First-principles data

r2SCAN+rVV10 predicts that a neutral vacancy on the Cl sublattice in Rb2ThCl2I4 (space group C2/m, monoclinic) (supercell size: 36 atoms) has a total spin moment per cell of 1 Bohr magnetons and a largest local spin magnetic moment μ_spin of 0.403 Bohr magnetons.

HSE12s gives a neutral Ti-on-Zn antisite defect in TiRh5Zn2 (space group I4/mmm, tetragonal) (supercell size: 32 atoms) an electronic DOS in a window of about ±0.4 eV centered on the Fermi energy of 0.409 states/eV per atom.

HSE06 gives magnesium orthostannate (space group Pbam, orthorhombic) an E_form of -2.29 eV per atom.

HSE06+D3(BJ) predicts that MgSn3Zn2O6 (space group Cm) has a calculated largest eigenvalue gap in the neighborhood of the Fermi level of 2.872 eV and a calculated E_gap (HOMO-LUMO) of 2.872 eV.